DFT results

formula; symmetry; functional; result
TaW; C2/m, #12; DFT-r2SCAN; "shortest W–W bond length 2.75 Å; minimum Ta–W interatomic distance 2.76 Å"
LaIrAsF; P4/nmm, #129; DFT-r2SCAN; "minimum Ir–As interatomic distance 2.49 Å; minimum La–F interatomic distance 2.60 Å"
BaSnP; P4/nmm; r2SCAN+rVV10; "minimum Sn–P interatomic distance 2.45 Å; minimum Ba–P interatomic distance 3.21 Å"
AgAl2O(BO3)2; C2; DFT-r2SCAN; "minimum B–O interatomic distance 1.35 Å; minimum Al–O interatomic distance 1.68 Å; minimum Ag–O interatomic distance 2.18 Å"
NbV2W2; R-3m, #166; DFT-r2SCAN; "shortest W–W bond length 2.64 Å; minimum V–W interatomic distance 2.67 Å; minimum Nb–W interatomic distance 2.71 Å"
AcRu2B2; Fddd, #70; DFT-r2SCAN; "minimum Ru–B interatomic distance 2.13 Å; minimum Ac–B interatomic distance 3.07 Å"
CaPt3Al6; P21/m; DFT-r2SCAN; "minimum Pt–Al interatomic distance 2.46 Å; minimum Ca–Al interatomic distance 3.06 Å"
TlNpBr5; C2/c; r2SCAN+U; "minimum Np–Br interatomic distance 2.71 Å; minimum Tl–Br interatomic distance 3.30 Å"
Rb3Ag2MnBr8; P-3m1, #164; r2SCAN+U+rVV10; "minimum Ag–Br interatomic distance 2.49 Å; minimum Mn–Br interatomic distance 2.60 Å; minimum Rb–Br interatomic distance 3.22 Å"
Y4CSe; P2/m; DFT-r2SCAN; "minimum Y–C interatomic distance 2.46 Å; minimum Y–Se interatomic distance 2.81 Å"
Ta14Al; P42/mnm; DFT-r2SCAN; "shortest Ta–Ta bond length 2.61 Å; minimum Ta–Al interatomic distance 2.72 Å"
ordered Ba0.5Sr0.5In3; Pmm2, #25; DFT-r2SCAN; "shortest In–In bond length 3.12 Å; minimum Sr–In interatomic distance 3.55 Å; minimum Ba–In interatomic distance 3.57 Å"
C9H12ClCuN5O6; P-1, #2; r2SCAN+rVV10; minimum Cu–O interatomic distance 1.93 Å
MnAlSi; I4mm, #107; DFT-r2SCAN; "minimum Mn–Si interatomic distance 2.40 Å; minimum Al–Si interatomic distance 2.49 Å"
Ca6PtTe2; P-62m, #189; r2SCAN+rVV10; "minimum Ca–Pt interatomic distance 2.98 Å; minimum Ca–Te interatomic distance 3.24 Å"
ScMo2; Fd-3m, #227; DFT-r2SCAN; "shortest Mo–Mo bond length 2.68 Å; minimum Sc–Mo interatomic distance 3.14 Å"
Ba3MgIr2O9; P-3m1; DFT-r2SCAN; "minimum Ir–O interatomic distance 1.94 Å; minimum Mg–O interatomic distance 2.10 Å; minimum Ba–O interatomic distance 2.84 Å"
lomonosovite (Na5Ti2Si2O9(PO4)); -; DFT-r2SCAN; "minimum P–O interatomic distance 1.53 Å; minimum Si–O interatomic distance 1.60 Å; minimum Ti–O interatomic distance 1.83 Å; minimum Na–O interatomic distance 2.21 Å"
Mo2Rh4Pt3; C2/m, #12; DFT-r2SCAN; "minimum Mo–Rh interatomic distance 2.65 Å; minimum Rh–Pt interatomic distance 2.67 Å; minimum Mo–Pt interatomic distance 2.70 Å"
CuAgZn3; Pnma, #62; DFT-r2SCAN; "minimum Cu–Zn interatomic distance 2.51 Å; minimum Ag–Zn interatomic distance 2.66 Å"
KCrO3(IO3); P21/c, #14; r2SCAN+rVV10; "minimum Cr–O interatomic distance 1.59 Å; minimum I–O interatomic distance 1.78 Å; minimum K–O interatomic distance 2.69 Å"
C7H7ClN4O; P-1; r2SCAN+rVV10; "minimum C–H interatomic distance 1.08 Å; shortest N–N bond length 1.30 Å; minimum C–O interatomic distance 1.33 Å; minimum C–N interatomic distance 1.34 Å; shortest C–C bond length 1.36 Å; minimum C–Cl interatomic distance 1.72 Å"
Ba8Au3Si43; R32, #155; DFT-r2SCAN; "shortest Si–Si bond length 2.32 Å; minimum Au–Si interatomic distance 2.45 Å; minimum Ba–Si interatomic distance 3.30 Å"
C6H16Cl4CoN2; C2/c; r2SCAN+rVV10; "minimum N–H interatomic distance 1.03 Å; minimum H–C interatomic distance 1.09 Å; minimum H–Cl interatomic distance 2.12 Å; minimum Co–Cl interatomic distance 2.25 Å"
Zr3TiIn; Cmcm, #63; DFT-r2SCAN; "minimum Zr–Ti interatomic distance 2.99 Å; minimum Zr–In interatomic distance 3.06 Å"
ZrVB4; P6/mmm; DFT-r2SCAN; "shortest B–B bond length 1.78 Å; minimum V–B interatomic distance 2.32 Å; minimum Zr–B interatomic distance 2.53 Å"
Sr3Cr2ZrO9; C2, #5; r2SCAN+U; "minimum Cr–O interatomic distance 1.87 Å; minimum Zr–O interatomic distance 2.04 Å; minimum Sr–O interatomic distance 2.68 Å"
C10H12Br4O; P21; r2SCAN+rVV10; "minimum H–O interatomic distance 0.97 Å; minimum C–H interatomic distance 1.08 Å; shortest C–C bond length 1.33 Å; minimum C–O interatomic distance 1.39 Å; minimum C–Br interatomic distance 1.89 Å"
Cs2U3HfO12; R-3m, #166; DFT-r2SCAN; "minimum U–O interatomic distance 2.00 Å; minimum Hf–O interatomic distance 2.07 Å; minimum Cs–O interatomic distance 3.41 Å"
ordered Ba0.5Sr0.5IrSi; P4mm, #99; r2SCAN+rVV10; "minimum Ir–Si interatomic distance 2.38 Å; minimum Sr–Si interatomic distance 3.23 Å; minimum Ba–Si interatomic distance 3.36 Å"
MnCo3Pt12; P4/mmm, #123; DFT-r2SCAN; "minimum Co–Pt interatomic distance 2.73 Å; minimum Mn–Pt interatomic distance 2.74 Å; shortest Pt–Pt bond length 2.74 Å"
CsRbMnF5; Pmmm, #47; r2SCAN+U; "minimum Mn–F interatomic distance 1.87 Å; minimum Rb–F interatomic distance 2.99 Å; minimum Cs–F interatomic distance 3.13 Å"